Calculated properties

1. TiPtSb in F-43m: r2SCAN meta-GGA cell volume per atom 20.2 Å³/atom
2. Ni2SnTe in P-6m2: r2SCAN meta-GGA cell volume per atom 17.4 Å³/atom
3. kesterite Cu2NiSnS4: r2SCAN meta-GGA cell volume per atom 19.0 Å³/atom
4. NaF2(BF4) in C2/m: r2SCAN meta-GGA cell volume per atom 13.3 Å³/atom